Simulation summary

clean (111) surface of germanium in its 2×2 adatom reconstruction, reaction AlCl3(g) → AlCl2* + Cl* (dissociative adsorption; AlCl2 goes to the Ge rest atom and Cl to the Ge adatom) at an adatom and the nearest rest atom (bare Ge and bare Ge), lateral cell area of 1.66 nm²; rev-vdW-DF2//r²SCAN+rVV10 (remark: r2SCAN+rVV10 missed its lab check on barriers; the saddle may be that of another motion); activation energy with respect to the adsorbed reactant 0.87 eV; apparent barrier referenced to separated reactants -0.56 eV; reverse barrier 0.00 eV
(0001) surface of α-Al2O3, hydroxylated with 15.3 bridging OH per nm², reaction O-H* + O-Al(OMe)2* → (O)2Al(OMe)* + MeOH (later ligand exchange; following O-H* + Al(OMe)3 → O-Al(OMe)2* + MeOH; the grafted Al is bonded to one O and two OH of the surface), lateral cell size 1.37 nm²; r²SCAN+rVV10 (remark: this method missed its lab check on barriers); activation energy 0.37 eV; transition-state energy relative to the adsorbed products 0.48 eV; largest energy rise from any state to any later state along the reaction coordinate, including product desorption 0.75 eV
H-saturated Si(100)-2×1 (two H per dimer, one on each Si), reaction Si-H* + GaEt3 → Si-Et* + GaHEt2 (ligand's swap with surface hydrogen), lateral cell size 1.18 nm²; HSE06-D3(BJ)//r²SCAN+rVV10 (remark: not checked against measurements); ΔE‡ relative to the adsorbed reactants 1.15 eV; E(TS) − E(separated reactants) 0.39 eV; transition-state energy relative to the adsorbed products 1.19 eV; largest energy rise from any state to any later state along the reaction coordinate, including product desorption 1.15 eV
α-cristobalite SiO2(101) surface with a single-silanol density of 4.9 nm⁻², reaction O-InCl2* + Sb(SiMe3)3 → O-InCl(Sb(SiMe3)2)* + SiMe3Cl (ligand swap with a co-reactant; following O-H* + InCl3 → O-InCl2* + HCl; the grafted In is bonded to one O and one OH of the surface), lateral cell area of 1.63 nm²; HSE06-D3(BJ)//r²SCAN+rVV10 (remark: not checked against measurements); activation energy with respect to the adsorbed reactant 1.17 eV; apparent barrier referenced to separated reactants -0.63 eV; barrier for the back reaction of the adsorbed products 1.47 eV
hydroxylated rutile SnO2(110) (4.7 terminal OH nm⁻², 4.7 bridging OH nm⁻²), reaction O-GaCl2* + H2O → O-GaCl(OH)* + HCl (co-reactant's ligand exchange; following O-H* + GaCl3 → O-GaCl2* + HCl; the grafted Ga is bonded to one O and one OH of the surface), lateral cell area of 1.29 nm²; rev-vdW-DF2//r²SCAN+rVV10 (remark: r2SCAN+rVV10 missed its lab check on barriers; sensitive to the slab's thickness); activation energy with respect to the adsorbed reactant 0.91 eV; apparent barrier referenced to separated reactants 0.19 eV; barrier for the back reaction of the adsorbed products 0.06 eV; overall barrier height, largest energy difference between any state and a later, higher one, counting desorption 1.10 eV
amorphous Si2N2O with 1.7 NH2, 3.4 OH and 3.4 NH per nm², etch step (*NH)2(*O)SiF + HF(g) + H2O(g) → (*NH)(*O)SiF2 + *NH2 + H2O(g) (HF breaking the Si-N back bond, with H2O as the proton's relay), at the Si that starts bonded to F at 1.59, O at 1.64, N at 1.69 and N at 1.71 Å, whose 1.71 Å bond breaks, 1.18 nm² cell; r²SCAN+rVV10 (remark: this method missed its lab check on barriers; a higher saddle may lie on the way; a proton is already shared or passed in the adsorbed state; its edge-sharing tetrahedra may be unusually reactive; one patch of a glass that a learned potential made; one site of one small amorphous model; the surface is metastable, as it has a lower form); reaction barrier measured from the adsorbed initial state 1.21 eV
β-Si3N4(0001) with 6.0 NH2 and 6.0 NH per nm², reaction N-SiH2(NHtBu)* + N → N-SiH(NHtBu)* + NH (hydrogen abstraction by a radical; following N-H* + SiH2(NHtBu)2 → N-SiH2(NHtBu)* + tBuNH2; the grafted Si is bonded to one NH of the surface), 1.50 nm² cell; RPBE//r²SCAN+rVV10 (remark: not checked against measurements); ΔE‡ relative to the adsorbed reactants 0.21 eV; E(TS) − E(separated reactants) 0.26 eV; transition-state energy relative to the adsorbed products 0.22 eV; largest energy rise from any state to any later state along the reaction coordinate, including product desorption 0.26 eV
otherwise hydrogen-terminated Si(111) surface, reaction I* + H* → HI(g) (recombinative desorption) at two neighbouring top atoms (Ge-I and Ge-H), lateral cell area of 1.15 nm²; r²SCAN+rVV10 (remark: this method missed its lab check on barriers; no saddle was found); activation energy 2.81 eV
clean AlAs(110) surface, reaction SbH3(g) → SbH2* + H* (dissociative adsorption; SbH2 goes to the Al atom and H to the As atom) at two bonded surface atoms (bare Al and bare As), lateral cell size 1.36 nm²; rev-vdW-DF2//r²SCAN+rVV10 (remark: r2SCAN+rVV10 missed its lab check on barriers); ΔE‡ relative to the adsorbed reactants 0.79 eV; E(TS) − E(separated reactants) 0.11 eV; reverse barrier 0.46 eV
hydroxylated m-HfO2(-111) (2.3 terminal OH nm⁻², 2.3 bridging OH nm⁻²), reaction O-Mg(C5H5)* + H2O → O-Mg(OH)* + CpH (co-reactant's ligand exchange; following O-H* + MgCp2 → O-Mg(C5H5)* + CpH; the grafted Mg is bonded to two O and one OH of the surface), lateral cell size 1.31 nm²; HSE06-D3(BJ)//r²SCAN+rVV10 (remark: r2SCAN+rVV10 missed its lab check on barriers; a higher saddle may lie on the way; the barrier may be largely the molecule's release from another site; the saddle covers only a later part of the step); ΔE‡ relative to the adsorbed reactants 0.85 eV; E(TS) − E(separated reactants) -0.49 eV; largest energy rise from any state to any later state along the reaction coordinate, including product desorption 1.35 eV
otherwise H-covered 4H-SiC(11-20), reaction SiH2Cl* + H* → SiH2* + HCl(g) (elimination from an adsorbed fragment; the group's Cl leaves with the other site's H) at two bonded surface atoms (Si-SiH2Cl and C-H), 1.07 nm² cell; HSE06-D3(BJ)//r²SCAN+rVV10 with a CCSD(T) cluster correction (remark: not checked against measurements; the reference surface relaxed to a lower form); activation energy 3.87 eV; transition-state energy relative to the adsorbed products 1.00 eV
β-ZrF4(100) slab with one ZrF4 unit added, ligand transfer F* + AlCl(CH3)2 → CH3* + AlFCl(CH3), which hands CH3 to the added Zr atom (originally bonded to 6 F), A = 1.54 nm² per surface cell; r²SCAN+rVV10 (remark: this method missed its lab check on barriers; a higher saddle may lie on the way; a lower path may exist; a surface atom is also pulled from its site); reaction barrier with respect to the adsorbed reactant 1.04 eV; energy of the TS referenced to the separated reactants -0.61 eV; ETS − E_products(ads) 0.86 eV
clean GaSb(110) surface, reaction H2S(g) → SH* + H* (dissociative adsorption; SH goes to the Ga atom and H to the Sb atom) at two bonded surface atoms (bare Ga and bare Sb), lateral cell area of 1.58 nm²; rev-vdW-DF2//r²SCAN+rVV10 (remark: r2SCAN+rVV10 missed its lab check on barriers); activation energy with respect to the adsorbed reactant 1.04 eV; apparent barrier referenced to separated reactants 0.38 eV; reverse barrier 0.99 eV
fluorinated β-Ga2O3(010) with 2.9 terminal and 8.7 bridging F per nm², etch step *GaF2 + HCl(g) → *GaF2-Cl + H (on 1 O) (HCl splitting its H-Cl bond), at a site with one Ga that starts bonded to F at 1.75, F at 1.99, O at 1.87, O at 1.87 and O at 2.05 Å, 1.37 nm² cell; HSE06-D3(BJ)//r²SCAN+rVV10 (remark: not checked against measurements; the surface is metastable, as it has a lower form); reaction barrier measured from the adsorbed initial state 0.52 eV; ΔE‡ measured from the separated reactants -0.10 eV; reverse barrier 0.54 eV
fluorinated In2O3(111) surface of the bixbyite phase at a F coverage of 3.4 nm⁻², ligand transfer F* + Sn(acac)2 → acac* + SnF(acac), which hands acac to a top In atom (originally bonded to 3 O and 3 F), A = 1.78 nm² per surface cell; r²SCAN+rVV10 (remark: this method missed its lab check on barriers; a higher saddle may lie on the way; a lower path may exist; the barrier may be largely the molecule's release from another site; the reagent may bind far more strongly at the surface's O); reaction barrier with respect to the adsorbed reactant 0.91 eV
amorphous La2Si2O7, reaction Si-O + H2 → Si-H + H-O of one molecule with one Si-O bond, at one 1.63 Å bond picked as typical, with the attacked Si bonded to 4 O, and the leaving O to 1 Si and 2 La at angles of 103° and 134° to the bond; r²SCAN on r²SCAN+rVV10 geometries (remark: barely checked against measurements; a learned potential made the glass; other bonds change too; probably about 0.2 eV too low, to judge by coupled cluster on molecules; the search is unsure in glasses with a metal; the highest of 2 saddles; includes the molecule's move from another atom, where it may react more easily); activation energy Ea from the lowest-energy pre-reaction state at the bond 2.15 eV